Y2Se (space group Cmcm) / r²SCAN+rVV10 / volume-normalized absorption cross section of a small nanosphere in water (400–700 nm): 21 μm²/μm³ / volume-normalized absorption cross section of a small nanosphere in water (700–1350 nm): 8.4 μm²/μm³
YPtSi3 (space group P2/m) / DFT (r2SCAN) / volume-normalized absorption cross section of a small nanosphere in water (400–700 nm): 13 μm²/μm³ / volume-normalized absorption cross section of a small nanosphere in water (700–1350 nm): 6.0 μm²/μm³
Ba3Ga4Al2 (space group C2/m) / DFT (r2SCAN) / volume-normalized absorption cross section of a small nanosphere in water (400–700 nm): 14 μm²/μm³ / volume-normalized absorption cross section of a small nanosphere in water (700–1350 nm): 6.1 μm²/μm³
V5MoGe2 (space group P-4m2) / DFT (r2SCAN) / volume-normalized absorption cross section of a small nanosphere in water (400–700 nm): 9.7 μm²/μm³ / volume-normalized absorption cross section of a small nanosphere in water (700–1350 nm): 3.3 μm²/μm³
Ti4IrZn (space group P4/mmm) / DFT (r2SCAN) / volume-normalized absorption cross section of a small nanosphere in water (400–700 nm): 13 μm²/μm³ / volume-normalized absorption cross section of a small nanosphere in water (700–1350 nm): 3.6 μm²/μm³
Hf3Mn2In3 (space group P-62m) / DFT (r2SCAN) / volume-normalized absorption cross section of a small nanosphere in water (400–700 nm): 15 μm²/μm³ / volume-normalized absorption cross section of a small nanosphere in water (700–1350 nm): 4.4 μm²/μm³
Y2MgCBi (space group P4/mmm) / DFT (r2SCAN) / volume-normalized absorption cross section of a small nanosphere in water (400–700 nm): 13 μm²/μm³ / volume-normalized absorption cross section of a small nanosphere in water (700–1350 nm): 7.0 μm²/μm³
La2CuIn2 (space group C2/m) / DFT (r2SCAN) / volume-normalized absorption cross section of a small nanosphere in water (400–700 nm): 20 μm²/μm³ / volume-normalized absorption cross section of a small nanosphere in water (700–1350 nm): 6.3 μm²/μm³
Zr2AsN (space group P63/mmc) / DFT (r2SCAN) / volume-normalized absorption cross section of a small nanosphere in water (400–700 nm): 14 μm²/μm³ / volume-normalized absorption cross section of a small nanosphere in water (700–1350 nm): 5.1 μm²/μm³
TiMo2B2 (space group P4/mbm) / DFT (r2SCAN) / volume-normalized absorption cross section of a small nanosphere in water (400–700 nm): 10 μm²/μm³ / volume-normalized absorption cross section of a small nanosphere in water (700–1350 nm): 3.7 μm²/μm³
Y3Pd4Sn (space group Pm) / DFT (r2SCAN) / volume-normalized absorption cross section of a small nanosphere in water (400–700 nm): 20 μm²/μm³ / volume-normalized absorption cross section of a small nanosphere in water (700–1350 nm): 6.1 μm²/μm³
BiPdF6 (space group Fm-3m) / DFT (r2SCAN) / volume-normalized absorption cross section of a small nanosphere in water (400–700 nm): 10 μm²/μm³ / volume-normalized absorption cross section of a small nanosphere in water (700–1350 nm): 23 μm²/μm³
Cu5Al (space group C2/m) / DFT (r2SCAN) / volume-normalized absorption cross section of a small nanosphere in water (400–700 nm): 28 μm²/μm³ / volume-normalized absorption cross section of a small nanosphere in water (700–1350 nm): 0.83 μm²/μm³
W3MoTe2Se2S4 (space group P3m1) / r²SCAN+rVV10 / volume-normalized absorption cross section of a small nanosphere in water (400–700 nm): 5.5 μm²/μm³ / volume-normalized absorption cross section of a small nanosphere in water (700–1350 nm): 0.82 μm²/μm³
La2Pt4AuSn3 (space group P-4m2) / DFT (r2SCAN) / volume-normalized absorption cross section of a small nanosphere in water (400–700 nm): 20 μm²/μm³ / volume-normalized absorption cross section of a small nanosphere in water (700–1350 nm): 7.1 μm²/μm³
CuAu2Zn (space group P4/mmm) / DFT (r2SCAN) / volume-normalized absorption cross section of a small nanosphere in water (400–700 nm): 28 μm²/μm³ / volume-normalized absorption cross section of a small nanosphere in water (700–1350 nm): 0.64 μm²/μm³
Zr6RuPd (space group I4/mmm) / DFT (r2SCAN) / volume-normalized absorption cross section of a small nanosphere in water (400–700 nm): 14 μm²/μm³ / volume-normalized absorption cross section of a small nanosphere in water (700–1350 nm): 4.2 μm²/μm³
Heusler Ni2ZnGe / DFT (r2SCAN) / volume-normalized absorption cross section of a small nanosphere in water (400–700 nm): 20 μm²/μm³ / volume-normalized absorption cross section of a small nanosphere in water (700–1350 nm): 11 μm²/μm³
CeCo2Ge2 (space group I4/mmm) / DFT (r2SCAN) / volume-normalized absorption cross section of a small nanosphere in water (400–700 nm): 18 μm²/μm³ / volume-normalized absorption cross section of a small nanosphere in water (700–1350 nm): 7.3 μm²/μm³
Y2RuCu (space group P4/mmm) / DFT (r2SCAN) / volume-normalized absorption cross section of a small nanosphere in water (400–700 nm): 22 μm²/μm³ / volume-normalized absorption cross section of a small nanosphere in water (700–1350 nm): 5.4 μm²/μm³
Hf3Mn2Zn (space group P4/mmm) / DFT (r2SCAN) / volume-normalized absorption cross section of a small nanosphere in water (400–700 nm): 16 μm²/μm³ / volume-normalized absorption cross section of a small nanosphere in water (700–1350 nm): 7.1 μm²/μm³
Y4Rh3Ga (space group Pmm2) / DFT (r2SCAN) / volume-normalized absorption cross section of a small nanosphere in water (400–700 nm): 17 μm²/μm³ / volume-normalized absorption cross section of a small nanosphere in water (700–1350 nm): 4.4 μm²/μm³
Au (space group R-3m) / DFT (r2SCAN) / volume-normalized absorption cross section of a small nanosphere in water (400–700 nm): 33 μm²/μm³ / volume-normalized absorption cross section of a small nanosphere in water (700–1350 nm): 0.59 μm²/μm³
Y4NiGa12 (space group Im-3m) / DFT (r2SCAN) / volume-normalized absorption cross section of a small nanosphere in water (400–700 nm): 10 μm²/μm³ / volume-normalized absorption cross section of a small nanosphere in water (700–1350 nm): 3.5 μm²/μm³